DFT-r2SCAN run on AlSiCN [No. 156], -2.4% uniaxial strain along [11-20], other dimensions held finished: computed electronic band gap = 3.6 eV